| formula | symmetry | system | method | remark | result |
|---|---|---|---|---|---|
| near-interface V_Si at SiO2/4H-SiC(11-20) | - | 2.3 Å into the 4H-SiC from interface 1, at a site bonded to 4 C | r²SCAN | one site in one model; the defect moves or rebonds away from this site; a broken-symmetry spin state; the same calculation in HSE06 missed its lab check | transition level above valence band of 4H-SiC (0/-1) 1.82 eV |
| α-cristobalite SiO2(101) with 4.9 single silanols per nm² | - | band of the O-H stretch of hydrogen-bonded OH bonded to Si (2 modes per cell) at the reacting site before the step Hf-O-H* + TiCl4 → Hf-O-TiCl3* + HCl (earlier: HfCl4 binds at O-H and loses Cl as HCl, then H2O replaces the grafted group's Cl with OH, releasing HCl (three times)), 1.6 nm² cell | r²SCAN+rVV10 | - | mean length of the stretching bonds 0.983 Å; Cartesian force constant between the bond's two atoms (along the bond) 39.5 eV/Å²; hydrogen-bond length from H to O 1.77 Å |
| cubic cobalt monoaluminide (CoAl) | Pm-3m | in shear on (112) along [-1-11], other stresses relaxed | r²SCAN | - | distance between the Co-Co neighbours that the load stretches most (at 17.5% shear strain) 3.129 Å; distance between the Co-Co neighbours that the load stretches most (at 21% shear strain) 3.194 Å; distance between the Co-Co neighbours that the load stretches most (at 24.5% shear strain) 3.259 Å; distance between the Co-Co neighbours that the load stretches most (at 28% shear strain) 3.324 Å; distance between the Co-Co neighbours that the load stretches most (at 31.5% shear strain) 3.385 Å; distance between the Co-Co neighbours that the load stretches most (at 35% shear strain) 3.441 Å |
| gas-phase acac-for-silyl exchange Cu(acac)2 + SiH2Cl2 → Cu(SiHCl2)(acac) + Hacac | - | Hacac: acetylacetone (enol), acac: acetylacetonate | ωB97M-V//ωB97X-D3(BJ) | not checked against measurements | activation enthalpy at 298 K (from separated reactants, doublet path) 141.8 kJ/mol |
| wurtzite GaN | P63mc | Ca on Ga's site next to Si on Ga's site, charge +1, spin 1/2, about C1 symmetry, nucleus: Ga with 4 N at 1.92 to 1.98 Å, 1.98 Å from the atom with the most spin | PBEsol on HSE06 geometries | - | quadrupole coupling eQVzz/h of ⁶⁹Ga 16.3 MHz; net spin on the atom (in its Voronoi cell) 0.000 electrons |
| the reaction CH3CH(CH3)NH* → CH3CH(CH3)N* + H* on Al-terminated Ni2Al3(10-11) | - | - | harmonic transition-state theory on rev-vdW-DF2 | this method missed its lab check on barriers | log10 of the forward rate constant in s⁻¹ (200 °C) -1.1; log10 of the forward rate constant in s⁻¹ (300 °C) 1.4; log10 of the forward rate constant in s⁻¹ (400 °C) 3.2; log10 of the backward rate constant in s⁻¹ (300 °C, per site at unit coverages) -0.2 |
| a-InGaZnO (In:Ga:Zn = 3:2:1) | - | O atom (bonded to 1 In and 2 Ga; 3.52 Å from the defect) at interstitial H (charge -1; as H on metal; nearest metals Zn at 1.7 Å, In at 2.0 Å, Ga at 3.0 Å, In at 3.3 Å and Zn at 3.4 Å) | r²SCAN | such values missed their lab check; a learned potential made the glass; usually not the lowest form at this charge; includes a lasting rearrangement of the glass | quadrupole coupling C_Q of ¹⁷O 4.69 MHz; field-gradient asymmetry η 0.84 |
| reaction ZrCp2Cl* → ZrCpCl* + (Cp)* on Al-terminated D023-ZrAl3(110) | - | - | RPBE//rev-vdW-DF2 | this method puts whole depositions too far uphill | reaction energy (each species adsorbed separately) -0.22 eV |
| H interstitial near the interface between HfO2/SiO2 and Si0.75Ge0.25(001) strained to Si | - | 1.3 Å into the amorphous SiO2 from interface 1, the upper (001) face of Si0.75Ge0.25 against SiO2, bonded to 1 Si at charge +1, bonded to 1 Si at charge -1 | r²SCAN | one site in one model; its rebonding leaves an atom further out short of a bond; not converged with the cell's size; the same calculation in HSE06 missed its lab check | effective correlation energy U (charge 0) -0.34 eV |
| HBr attack on an Al(OH)2(H2O)-OAl(OH)2(H2O) cluster representing Al2O3 with Al–O bond rupture in aqueous medium | - | 3 further explicit waters, etchant at 1 mol/L, its parts already together, direct path with no adduct | PBE0-D3(BJ)/SMD//B3LYP-D4 | this method missed its lab check; the change with temperature is unreliable; the metal has fewer neighbors than in many solids, so may react far more easily than its film; the metal may hold too few waters; ωB97M-V's barriers on metals are below measured ones; forms with a further bridge, which can be much lower, were left out | log10 of the Eyring rate per bond in s⁻¹ (80 °C, 1 mol/L of preassociated etchant) 4.1 |
| aqueous conversion of [Sn(SO4)(OH)(H2O)2]⁻ (distorted seesaw, singlet, ligand bound by 1 sulfuryl O) to [Sn(SO4)(OH)]⁻ (trigonal pyramidal, singlet, ligand bound by 2 sulfuryl O) | - | balanced by liquid water; ligand, in any protonation state: sulfate | LC-ωPBE-D3(BJ)/SMD//B3LYP-D4 with no outer waters | not checked against measurements | standard Gibbs energy change at 25 °C -13.6 kJ/mol |
| wz-ZnO with a cation-site Cd concentration of 8.33% | - | (0001) film at 0% biaxial strain, one quasi-random Zn44Cd4O48 cell | LDA | the same calculation in r2SCAN+rVV10 missed its lab check | optical permittivity perpendicular to c 5.44; optical permittivity along c 5.45 |
| 6-atom Pt cluster on the bare RuAl(110) surface | - | unreacted with the surface | PBEsol | the same calculation in r2SCAN+rVV10 missed its lab check; a larger cell may hold a lower, longer shape | energy of the heaped or upright form less the flat-lying form 1.06 eV |
| Si3H8 adsorbed on Si-terminated tetragonal MoSi2(112) precovered with 3.6 (Cp) per nm² | - | 1.65 nm² cell | optB88-vdW//rev-vdW-DF2 | the same calculation in rev-vdW-DF2 missed its lab check on clean surfaces; the search may have missed a lower arrangement of the layer | adsorption energy (negative if bound) -0.57 eV |
| aqueous cleavage of the Ge-Ge bond of Ge(OGeH3)3-GeH3 (a cluster model of germanium under its native oxide) by F⁻ | - | 3 further explicit waters, etchant at 1 mol/L, associative path | LC-ωPBE-D3(BJ)/SMD//B3LYP-D4 | this method missed its lab check; the change with temperature is unreliable; rough, as its top isn't a saddle; ωB97M-V's barriers for Ge and SiGe are far above those from measured etch rates | log10 of the Eyring rate per bond in s⁻¹ (80 °C, 1 mol/L of etchant) -11.8 |
| initially bare Si(100), with buckled dimers (p(2×2)), after adding 13.5 F per nm² | - | one impact of a neutral 5 eV H atom, incident along the normal, aimed at a point 0.1 Å from the highest Si atom, on a line that passes 1.30 Å from F 0.8 Å above the top and 1.50 Å from F 0.6 Å above the top, slab at 0 K, at the moment of the greatest force on the projectile | PBEsol on r²SCAN geometries | not checked against measurements; one trajectory, not a mean | potential energy (relative to the slab at rest and the projectile far away) 3.97 eV |
| β-Ga2O3 | C2/m | Li on Ga's site next to Sn on Ga's site, charge +1, spin 1, on the Ga site with 4 O at a mean 1.84 Å and the Ga site with 6 O at a mean 2.00 Å, about Cs symmetry, nucleus: Li with 4 O at 1.83 to 1.93 Å, part of the defect, 1.93 Å from the atom with the most spin | DD-PBE0 on HSE06 geometries | - | isotropic ⁷Li hyperfine coupling a -3.52 MHz; axial ⁷Li hyperfine coupling b (A∥ = a + 2b) -1.28 MHz; quadrupole coupling eQVzz/h of ⁷Li 0.26 MHz; net spin on the atom (in its Voronoi cell) -0.007 electrons |
| isolated slab with 6 metal-atom layers built from bulk ferroelectric Pca21 ZrO2 in the (011) orientation | - | polar axis c, bare | r²SCAN on r²SCAN+rVV10 geometries | not checked against measurements | energy of the crystal that it was cut from relative to the bulk monoclinic (P21/c) phase 50.0 meV per cation |
| a shorted capacitor of wurtzite Al0.67Sc0.33N (0001) between Ti-ended TiN(111) electrodes | - | 8 cation planes thick, ordered alloy with zigzag chains of the rarer cation, rock-salt TiN strained to fit the film, abrupt single-domain model, with Al in place of all the outermost cations at its top interface, polarized away from the top interface | PBEsol on r²SCAN+rVV10 geometries | not checked against measurements; the electrode is strained by up to 5.6% | shift of the top interface's electron barrier from the stoichiometric interface's -0.06 eV |
| O-precovered Ru(0001) (10.1 O per nm²) with adsorbed Ru(CO)4 | - | 1.59 nm² cell | rev-vdW-DF2 | this method missed its lab check on clean surfaces; a ligand is bound by another atom than usual; an adsorbed state may be short-lived; it may split as it lands; the clean surface's cell may differ in width | change in adsorption energy from the clean surface (positive if weaker) 1.41 eV |
| alpha-aluminum(III) oxide | R-3c | carbon–magnesium complex (CAl–MgAl), charge +2, spin 1, about C1 symmetry, nucleus: Mg with 6 O at 1.94 to 2.25 Å, part of the defect, 1.97 Å from the atom with the most spin | r²SCAN on HSE06 geometries | the sign means little, as η is near 1 | quadrupole coupling eQVzz/h of ²⁵Mg 6.60 MHz |
| isolated S adatom on Pd(111) | - | - | transition-state theory on r²SCAN+rVV10 with PBEsol's prefactor | this method missed its lab check on barriers; the slab's magnetism may be an artefact | rate per path of hopping in the easiest direction (25 °C) 2.5e+06 s⁻¹; rate per path of hopping in the easiest direction (100 °C) 4.8e+07 s⁻¹; rate per path of hopping in the easiest direction (250 °C) 1.4e+09 s⁻¹; rate per path of hopping in the easiest direction (400 °C) 9.1e+09 s⁻¹ |
| V_O+SH near the interface of amorphous HfO2 on amorphous In2O3 | - | 0.6 Å into the amorphous In2O3 from interface 1 | HSE06 | one site in one model; the passivant doesn't stay bonded at the defect; its depth differs with its charge | net spin moment (charge state +4) 1 μB; largest Hirshfeld spin of one atom, on S (charge state +4) 0.46 μB |
| bare β-Mo2N(001) | - | ordered monolayer of the carboxylic acid C9H18O2 (R-COOH → RCOO* + ½ H2, R = octyl), 5.54 molecules per nm², 1 per cell | rev-vdW-DF2 | this kind of calculation missed its lab check; r2SCAN+rVV10's magnetism here may be an artefact; such changes were mostly too negative | change in work function on coating -1.03 eV |